Calculated properties

Formula & System & Functional & Remark & Result \\
\hline
clean C54 TiSi$_2$(001) surface & O atom (in C6MoO5; bonded to C; one of 4 alike) of reacted Mo(CO)6 (split into C6MoO5 (on Si and Ti) and O (on Si and Ti)), at a coverage of 0.64/nm² & PBEsol ΔSCF on r2SCAN+rVV10 geometries & its lab check passed, but had no case like this; the thin slab distorts; the surface is metastable, as it has a lower form; other products may be lower & O 1s core-level binding energy relative to E$_F$ (calibrated against one experimental peak) 532.55 eV \\
SiO$_2$(101) (α-cristobalite, single SiOH: 4.9 nm⁻²) & surface O atom (bonded to Si, and to In of the adsorbate; accepting an H bond from O; 0.4 Å below the adsorbate-free surface's top heavy atom) beside the adsorbed product of the step O-InEt2* + O3 → O-InEt(OOOEt)* (earlier: InEt3 binds at O-H and loses Et as C2H6), at a coverage of 0.61/nm² & r2SCAN ΔSCF on r2SCAN+rVV10 geometries & its lab check passed, but had no case like this; the product may have lower forms & O 1s BE (vs. E$_{vac}$ of the adsorbate-free surface, one-point calibration to experiment) 536.46 eV; binding energy offset of the oxygen 1s photoemission peak from the substrate's own peak -1.51 eV; initial-state part of BE(O 1s) − BE(substrate O 1s) -0.78 eV; final-state term of ΔE$_B$(O 1s) relative to the substrate peak -0.73 eV \\
hydroxylated anatase TiO$_2$(001) at a terminal OH coverage of 4.7 nm⁻² & surface O atom (bonded to 2 Ti, and to Zr of the adsorbate; 1.3 Å below the adsorbate-free surface's top heavy atom; one of 2 alike) beside the adsorbed product of the step O-H* + Zr(NMe2)4 → O-Zr(NMe2)3* + HNMe2, at a coverage of 0.78/nm² & PBEsol ΔSCF on r2SCAN+rVV10 geometries & its lab check passed, but had no case like this; the real surface's full reconstruction is left out; the product may have lower forms & O 1s BE (vs. E$_{vac}$ of the adsorbate-free surface, one-point calibration to experiment) 535.53 eV; binding energy offset of the oxygen 1s photoemission peak from the substrate's own peak -0.16 eV \\
chlorinated α-Al2O3(0001), with 5.1 terminal Cl and 5.1 bridging OH per nm² & surface O atom (bonded to 3 Al, and to Al of the adsorbate; 2.7 Å below the adsorbate-free surface's top heavy atom) beside the adsorbed product of the step O-H* + AlMe2(OiPr) → O-AlMe(OiPr)* + CH4, coverage 0.73 per nm² & r2SCAN ΔSCF on r2SCAN+rVV10 geometries & its lab check passed, but had no case like this; the product may have lower forms & O 1s BE (vs. E$_{vac}$ of the adsorbate-free surface, one-point calibration to experiment) 538.21 eV; binding energy offset of the oxygen 1s photoemission peak from the substrate's own peak 0.09 eV; initial-state part of BE(O 1s) − BE(substrate O 1s) 0.23 eV; final-state term of ΔE$_B$(O 1s) relative to the substrate peak -0.14 eV \\
hydroxylated (111)-oriented slab of bixbyite In$_2$O$_3$ with 3.4 bridged OH groups per nm² & surface O atom (bonded to H and In, and to In of the adsorbate; 0.8 Å above the adsorbate-free surface's top heavy atom) beside the adsorbed product of the step O-InMe2* + H2O2 → O-InMe(OMe)* + H2O (earlier: InMe3 binds at O-H and loses Me as CH4), at a coverage of 0.56/nm² & r2SCAN ΔSCF on r2SCAN+rVV10 geometries & its lab check passed, but had no case like this; the product may have lower forms & O 1s BE (vs. E$_{vac}$ of the adsorbate-free surface, one-point calibration to experiment) 535.94 eV; binding energy offset of the oxygen 1s photoemission peak from the substrate's own peak 2.07 eV; initial-state part of BE(O 1s) − BE(substrate O 1s) 0.81 eV; final-state term of ΔE$_B$(O 1s) relative to the substrate peak 1.26 eV \\
pristine W(110) & O atom (in C5H7O2; bonded to C, and to 3 W of the surface) of the adsorbed product of the step Cu(acac)2 → Cu(acac)* + acac*, at a coverage of 0.88/nm² & RPBE ΔSCF on r2SCAN+rVV10 geometries & its lab check passed, but had no case like this; the product may have lower forms & O 1s core-level binding energy relative to E$_F$ (calibrated against one experimental peak) 532.17 eV \\
HfO$_2$ (amorphous, 6.7 surface OH per nm²) & O atom (bonded to S, and to Hf of the surface) of intact adsorbed SO2, at a coverage of 0.84/nm² & r2SCAN ΔSCF on r2SCAN+rVV10 geometries & its lab check passed, but had no case like this; one small patch, and a learned potential made the glass & O 1s BE (vs. E$_{vac}$ of the adsorbate-free surface, one-point calibration to experiment) 535.65 eV; binding energy offset of the oxygen 1s photoemission peak from the substrate's own peak 1.30 eV; initial-state part of BE(O 1s) − BE(substrate O 1s) 0.55 eV; final-state term of ΔE$_B$(O 1s) relative to the substrate peak 0.75 eV \\
bare, unpassivated ($\bar{1}$11) surface of the monoclinic polymorph of ZrO$_2$ & surface O atom (bonded to 2 Zr, and to Ti of the adsorbate; level with the adsorbate-free surface's top heavy atom; one of 2 alike) beside the adsorbed product of the step TiCl3* → TiCl2* + Cl* (earlier: TiCl4 dissociates at its bond to Cl), at a coverage of 0.75/nm² & HSE06 ΔSCF on r2SCAN+rVV10 geometries & its lab check passed, but had no case like this; the product may have lower forms & O 1s BE (vs. E$_{vac}$ of the adsorbate-free surface, one-point calibration to experiment) 535.94 eV; binding energy offset of the oxygen 1s photoemission peak from the substrate's own peak 0.76 eV \\